Simulation summary

trigonal Cu3Al in P3m1, (11-20) facet, film 6.6 angstroms in thickness by r2SCAN -> work function 4.4 eV
CaPdAuGa2, (100) thin film, ≈8-Å-thick layer with the outermost Au substituted by Ag, indices in the ordered crystal's lattice basis by HSE06 -> work function 3.8 eV
tetragonal V7Cr in I4/mmm, (100) facet, film 10.4 angstroms in thickness by HSE06 -> work function 5.0 eV
PdNiF6 in R-3, (10-10) surface, 5.7 Å film by r2SCAN+rVV10 -> work function 7.9 eV
tetragonal ordered Ba0.5Sr0.25Ca0.25 in P4mm, (110) facet, film 10.1 angstroms in thickness by HSE06 -> work function 2.4 eV
trigonal TiNi2Si6 in P-3m1, (10-10) facet, film 6.4 angstroms in thickness by PBEsol -> work function 4.9 eV
ordered Hf0.5Zr0.5TaSi, (100) thin film, around 8 angstroms thick, outermost tantalum swapped out for titanium by HSE06 -> work function 4.0 eV
orthorhombic Ba2Si in Pnma, (001) facet, film 5.0 angstroms in thickness by optB88-vdW -> work function 2.0 eV
PtAl2, (311) film, about 7 Å thick by PBEsol -> work function 4.5 eV
trigonal ZrNbCGe in P-3m1, (11-20) facet, film 4.9 angstroms in thickness by r2SCAN+rVV10 -> work function 3.7 eV
hexagonal Y3ZnGa3Ge2 in P-62m, (10-10) facet, film 12.2 angstroms in thickness by r2SCAN -> work function 3.0 eV
monoclinic VTaC2 in C2/m, (100) facet, film 19.4 angstroms in thickness by r2SCAN+SOC -> work function 3.9 eV
trigonal CrWCN in P3m1, (11-20) facet, film 5.6 angstroms in thickness by HSE06 -> work function 4.7 eV
tetragonal MgHfPt2Bi2 in I-42d, (110) facet, film 6.8 angstroms in thickness by HSE06 -> work function 4.2 eV
hexagonal Nb2Co3Sn in P6_3/mmc, (10-10) facet, film 4.3 angstroms in thickness by r2SCAN+rVV10 -> work function 4.2 eV
tetragonal Zr4CoAg in P4/mmm, (110) facet, film 9.0 angstroms in thickness by HSE12s (remark: doubtful) -> work function 3.8 eV